DFT results

low-density amorphous InGaZnO4 (4.75 g/cm³), O atom (neighbours Ga at 1.83 Å (which has 4 O), Zn at 1.90 Å (3 O), In at 2.10 Å (5 O); 2.88 Å from the defect) at an O vacancy (charge +2; the missing O was bonded to 2 Ga and 1 Zn; nearest metals Ga at 2.5 Å, Ga at 2.9 Å, Zn at 3.0 Å, Ga at 3.6 Å and In at 3.8 Å) by r2SCAN ΔSCF (remark: not checked against measurements; a learned potential made the glass; without the cell's charged background, about 0.2 eV higher per unit of positive charge) → O 1s core-level shift (CLS) from the mean O binding energy in the pristine film 0.71 eV